Simulation summary

transition-state theory on HSE06-D3(BJ)//r2SCAN+rVV10 with a ωB97M-V cluster correction predicts that the reaction O-SiHMe2* + NH3 → O-SiMe2(NH2)* + H2 (co-reactant's ligand exchange; following O-H* + SiH2Me2 → O-SiHMe2* + H2; the grafted Si is bonded to one O of the surface) on SiO2(101) (α-cristobalite, 4.9 single silanols/nm²) (periodic cell with a 1.63 nm² cross section) (remark: r2SCAN+rVV10 missed its lab check on barriers) has a log10 of the number of barrier crossings per second per free site from the gas at 1 Torr and 100 °C of -10.9, a log10 of the number of barrier crossings per second per free site from the gas at 1 Torr and 200 °C of -8.5, a log10 of the number of barrier crossings per second per free site from the gas at 1 Torr and 300 °C of -7.0, a log10 of the number of barrier crossings per second per free site from the gas at 1 Torr and 400 °C of -5.9, a base-10 logarithm of the forward reaction rate constant (s⁻¹) from the adsorbed complex at 100 °C of -9.0 and a base-10 logarithm of the forward reaction rate constant (s⁻¹) from the adsorbed complex at 200 °C of -4.8.